Within r2SCAN+rVV10, a Cl atom (bonded to B, and to Ru of the surface; one of 2 alike) of intact adsorbed BCl3 on bare, unpassivated (110) RuAl (at a coverage of 1.00/nm²) (remark: at best metastable, as a reacted form is lower) is found to have an interatomic distance between bonded Cl and B atoms of 1.75 Å, a Cl–Ru(surf) bond length of 2.55 Å and a height relative to the topmost heavy atom of the surface before adsorption of 2.6 Å.
Within r2SCAN+rVV10, a Cl atom (bonded to B, and to Zn of the surface) of intact adsorbed BCl3 on bare amorphous InGaZnO4 (coverage 0.86 per nm²) (remark: one small patch, and a learned potential made the glass; partly dissociated, with a bond stretched by over 18%; at best metastable, as a reacted form is lower) is found to have an interatomic distance between bonded Cl and B atoms of 1.91 Å, a Cl–Zn(surf) bond length of 2.59 Å and a height relative to the topmost heavy atom of the surface before adsorption of -0.9 Å.
A Cl atom (in BCl2; bonded to B; one of 2 alike) of the adsorbed product of the step O-H* + BCl3 → O-BCl2* + HCl on amorphous SiO2 with 4.1 OH per nm² (coverage 0.69 per nm²) was studied in r2SCAN+rVV10 (remark: one small patch, and a learned potential made the glass; the surface is metastable, as it has a lower form; the product may have lower forms), where its interatomic distance between bonded Cl and B atoms equals 1.74 Å and its height relative to the topmost heavy atom of the surface before adsorption equals 1.9 Å.